Calculated properties

cubic Y4Rh7Sb6 (Im-3m) | DFT-r2SCAN | ε″ (interband, 0.5 eV) 34 | ε″ (interband, 0.75 eV) 38 | ε″ (interband, 1 eV) 28 | ε″ (interband, 1.25 eV) 30 | ε″ (interband, 1.5 eV) 22 | ε″ (interband, 2 eV) 19
trigonal Co2PtSb6 (P-31m) | DFT-r2SCAN | ε″ (interband, 3 eV) 21 | ε″ (interband, 5 eV) 7.3
monoclinic Mg2Pt2In (C2/c) | DFT-r2SCAN | ε″ (interband, 3 eV) 12 | ε″ (interband, 5 eV) 5.8
anti-ThCr2Si2-type Ho2BiO2 | DFT-r2SCAN | ε″ (interband, 0.5 eV) 12 | ε″ (interband, 0.75 eV) 2.5 | ε″ (interband, 1 eV) 0.96 | ε″ (interband, 1.25 eV) 0.45 | ε″ (interband, 1.5 eV) 0.24 | ε″ (interband, 2 eV) 0.15
orthorhombic ZnGa4Al5 (Pmmm) | DFT-r2SCAN | ε″ (interband, 0.5 eV) 72 | ε″ (interband, 0.75 eV) 34 | ε″ (interband, 1 eV) 26 | ε″ (interband, 1.25 eV) 37 | ε″ (interband, 1.5 eV) 64 | ε″ (interband, 2 eV) 19
orthorhombic Ca2Ru2Rh3B4 (Fmmm) | DFT-r2SCAN | ε″ (interband, 0.5 eV) 58 | ε″ (interband, 0.75 eV) 32 | ε″ (interband, 1 eV) 21 | ε″ (interband, 1.25 eV) 19 | ε″ (interband, 1.5 eV) 21 | ε″ (interband, 2 eV) 14
orthorhombic YRuIn2 (Cmcm) | DFT-r2SCAN | ε″ (interband, 3 eV) 18 | ε″ (interband, 5 eV) 7.9
orthorhombic Zr2AlAs (Amm2) | DFT-r2SCAN | ε″ (interband, 0.5 eV) 72 | ε″ (interband, 0.75 eV) 46 | ε″ (interband, 1 eV) 35 | ε″ (interband, 1.25 eV) 25 | ε″ (interband, 1.5 eV) 22 | ε″ (interband, 2 eV) 16
BaSnBi (Immm) | r2SCAN+rVV10 | ε″ (interband, 3 eV) 12 | ε″ (interband, 5 eV) 7.4
WCoNi2 (I-4m2) | DFT-r2SCAN | ε″ (interband, 3 eV) 36 | ε″ (interband, 5 eV) 9.1
tetragonal Ca2IrPd3Ga4 (P-4m2) | DFT-r2SCAN | ε″ (interband, 3 eV) 6.3 | ε″ (interband, 5 eV) 5.4
monoclinic BaMg9Ag3 (C2/m) | DFT-r2SCAN | ε″ (interband, 3 eV) 6.1 | ε″ (interband, 5 eV) 1.8
cubic CaPt4In (F-43m) | DFT-r2SCAN | ε″ (interband, 3 eV) 11 | ε″ (interband, 5 eV) 7.4
monoclinic PdAg4Au (C2/m) | DFT-r2SCAN | ε″ (interband, 0.5 eV) 67 | ε″ (interband, 0.75 eV) 38 | ε″ (interband, 1 eV) 14 | ε″ (interband, 1.25 eV) 8.0 | ε″ (interband, 1.5 eV) 7.0 | ε″ (interband, 2 eV) 8.6
Ca2Ni7AlP3 (I-4m2) | DFT-r2SCAN | ε″ (interband, 3 eV) 7.1 | ε″ (interband, 5 eV) 5.9
orthorhombic Rb3Au7 (Cmmm) | DFT-r2SCAN | ε″ (interband, 0.5 eV) 24 | ε″ (interband, 0.75 eV) 12 | ε″ (interband, 1 eV) 11 | ε″ (interband, 1.25 eV) 11 | ε″ (interband, 1.5 eV) 7.8 | ε″ (interband, 2 eV) 7.5